Ga2GeTe [I-42d] was studied in r2SCAN+rVV10, where its gallium 4s occupation number per atom equals 1.1, its centre of gravity of the occupied Ga 4s states with respect to the top of the valence band equals -6.64 eV, its gallium 4p occupation number per atom equals 1.9, its germanium 4s occupation number per atom equals 1.2, its centre of gravity of the occupied Ge 4s states with respect to the top of the valence band equals -8.74 eV and its germanium 4p occupation number per atom equals 2.9.
Zr3CP [Cmcm] was studied in r2SCAN, where its formation energy per atom equals -1.18 eV/atom.
MgV3(SO4)6 [P1] was studied in r2SCAN+U, where its hull distance equals 0.0 meV per atom and its mass per unit volume equals 2.86 g/cm³.
Within r2SCAN, Li4Ir2GaSi [P-4m2] is found to have an interband ε_2 at 0.5 eV of 65, an interband ε_2 at 0.75 eV of 31, an interband ε_2 at 1 eV of 35, an interband ε_2 at 1.25 eV of 25, an interband ε_2 at 1.5 eV of 17 and an interband ε_2 at 2 eV of 14.
C32H28F6N8O4Zn [P-1] was studied in r2SCAN+rVV10, where its mean atomic volume equals 9.7 Å^3/atom.
Within r2SCAN, trilithium niobate [I4/mmm] is found to have a minimum Nb–O interatomic distance of 1.91 Å and a minimum Li–O interatomic distance of 2.05 Å.
Within r2SCAN+U+rVV10, NaFeCl5 [C2/c] is found to have a separation of the two highest valence bands in the VBM spin channel of 0.00 eV.
Fe2PdPt [Cmmm] was studied in r2SCAN, where its minimum Fe–Pd interatomic distance equals 2.68 Å and its minimum Fe–Pt interatomic distance equals 2.68 Å.
Y6Te5S [C2/m] was studied in r2SCAN+rVV10, where its λ_dip (reflectance) equals 460 nm and its reflectivity at the bottom of the spectral dip equals 17 %.
Within r2SCAN, FeNi2Pd5 [Pbam] is found to have a ρλ along the worst axis of 16.8 ×10⁻¹⁶ Ω m² and a charge-current spin polarization P_j of 61 %.
Within r2SCAN+rVV10, C8H6S2 [P2_1/c] is found to have a minimum C–H interatomic distance of 1.08 Å, a first-neighbor distance r(C–C) of 1.37 Å and a minimum C–S interatomic distance of 1.71 Å.
Within r2SCAN, Zr4NiIr [I422] is found to have an average atomic basin volume of zirconium from Bader analysis of 17.9 Å^3, an average atomic basin volume of nickel from Bader analysis of 18.2 Å^3 and an average atomic basin volume of iridium from Bader analysis of 25.4 Å^3.